DFT results

Within r²SCAN with half a core hole, an O atom (neighbours Zn at 1.98 Å (which has 5 O), Ga at 2.01 Å (5 O), In at 2.18 Å (5 O), In at 2.25 Å (5 O); 2.79 Å from the defect) at an O vacancy (charge +2; the missing O was bonded to 3 In; nearest metals In at 2.3 Å, In at 2.5 Å, In at 2.7 Å, Ga at 3.3 Å and Ga at 3.9 Å) in a-InGaZnO (In:Ga:Zn = 1:2:1) (1 eV broadening, energies calibrated against the measured ZnO peak) (remark: not checked against measurements; a learned potential made the glass) is found to have a peak cross-section of the O K-edge absorption (1st of 4 peaks) of 1.07 Mb, a peak cross-section of the O K-edge absorption (2nd of 4 peaks) of 0.70 Mb, a peak cross-section of the O K-edge absorption (3rd of 4 peaks) of 0.71 Mb and a peak cross-section of the O K-edge absorption (4th of 4 peaks) of 0.56 Mb.